second intermediate in the aqueous cleavage of the Si-F bond of Si(OH)3-F by water, 4 further explicit waters, in pure water, associative path; at this point: adduct; ωB97M-V/SMD//B3LYP-D4; Wiberg bond order (WBO) of the silicon–fluorine bond to the leaving group: 0.48; net atomic charge of the silicon centre from intrinsic atomic orbitals: 1.92 e; charge of the departing F atom in the intrinsic atomic orbital basis: -0.66 e
the first intermediate in the aqueous cleavage of the Si-F bond of Si(OH)3-F by water, 4 further explicit waters, in pure water, associative path; at this point: adduct; ωB97M-V/SMD//B3LYP-D4; Wiberg bond order (WBO) of the silicon–fluorine bond to the leaving group: 0.51; net atomic charge of the silicon centre from intrinsic atomic orbitals: 1.93 e; charge of the departing F atom in the intrinsic atomic orbital basis: -0.65 e